Simulation summary

With r2SCAN + SOC, we obtain for C14H10F2N2 in P21/c a SOC-corrected r2SCAN band gap of 2.41 eV.
Calculations on Cd$_{2}$PO$_{5}$H in P$\bar{1}$ with r2SCAN + SOC yield a SOC-corrected r2SCAN band gap of 2.90 eV.
With r2SCAN + SOC, we obtain for RbFrBr$_{2}$ in R$\bar{3}$m a SOC-corrected r2SCAN band gap of 4.48 eV.
Calculations on C$_{20}$H$_{15}$N$_{2}$OP in P$\bar{1}$ with r2SCAN + SOC yield a SOC-corrected r2SCAN band gap of 2.70 eV.
Calculations on Cs2Hg3Sn2S8 in P-1 with r2SCAN + SOC yield a SOC-corrected r2SCAN band gap of 2.04 eV.
Calculations on RhTaGe in F$\bar{4}$3m with r2SCAN + SOC yield a SOC-corrected r2SCAN band gap of 1.24 eV.
With r2SCAN + SOC, we obtain for SnSO$_{4}$ (tin(II) sulfate) in Pnma a SOC-corrected r2SCAN band gap of 4.47 eV.
Calculations on CuLi$_{2}$O$_{2}$F in C2/m with r2SCAN + SOC yield a SOC-corrected r2SCAN band gap of 0.91 eV.
With r2SCAN + SOC, we obtain for SnTl$_{2}$K$_{2}$O$_{6}$ in C2/m a SOC-corrected r2SCAN band gap of 1.61 eV.
With r2SCAN + SOC, we obtain for SnCaSe$_{2}$ in P4/nmm a SOC-corrected r2SCAN band gap of 0.42 eV.
With r2SCAN + SOC, we obtain for MgSO$_{4}$ (anhydrous magnesium sulfate) in F$\bar{4}$3m a SOC-corrected r2SCAN band gap of 6.05 eV.
Calculations on Sr$_{2}$K$_{2}$TeO$_{6}$ in C2/m with r2SCAN + SOC yield a SOC-corrected r2SCAN band gap of 2.95 eV.
With r2SCAN + SOC, we obtain for Ca$_{2}$H$_{2}$(CN$_{2}$) in P$\bar{3}$m1 a SOC-corrected r2SCAN band gap of 3.28 eV.
With r2SCAN + SOC, we obtain for SrLaBr5 in P21/m a SOC-corrected r2SCAN band gap of 3.12 eV.
Calculations on Zr$_{5}$CaBa$_{4}$O$_{15}$ in I$\bar{4}$2m with r2SCAN + SOC yield a SOC-corrected r2SCAN band gap of 3.86 eV.
With r2SCAN + SOC, we obtain for SnF$_{4}$ (stannic fluoride) in P2$_{1}$/c a SOC-corrected r2SCAN band gap of 4.46 eV.